Calculated properties

tetragonal Co$_2$Ta$_5$O$_{14}$ [#136]
functional: r²SCAN
remark: the magnetic order is undecided
highest magnetic moment on any atom: 2.28 μB
saturation magnetization: 0.24 T
absolute DOS spin polarization at E$_F$: 100 %
energy of the lowest non-ferromagnetic order relative to the ferromagnetic state: 1 meV per magnetic atom

monoclinic HfTi$_2$N$_3$ [#12]
functional: r²SCAN
E$_{form}$: -1.91 eV/atom

tetragonal Ta$_2$AlSi$_2$ [#127]
functional: r²SCAN
G: 86.2 GPa
E: 226 GPa

cubic YScCu$_4$ (211) [#216]
functional: r²SCAN
specific surface energy: 1.40 J/m2